Computed values

r2SCAN run on TaNb₂Mo₂Si₁₀ in Fmmm, #69, neutral Ta-on-Nb antisite, 45 atoms per supercell finished: density of states within about 0.4 eV of the Fermi level = 0.260 states/eV per atom
r2SCAN run on ScHf₅N₅ in P1̄, #2, S substituting for N (site 1 of 3), on 1 of 15 sublattice sites finished: lattice constant a = 4.573 Å, lattice constant b = 5.597 Å, lattice constant c = 6.408 Å, mean distance from the doped site to its 6 nearest neighbours = 2.434 Å, change in volume per atom = 2.844 %
N12-SX run on GaAlSeS in P3m1, #156, sheet, layer count 4 finished: calculated band gap = 1.1 eV
r2SCAN run on TiTaWAl, (110) film, around 12 Å in thickness finished: work function = 4.9 eV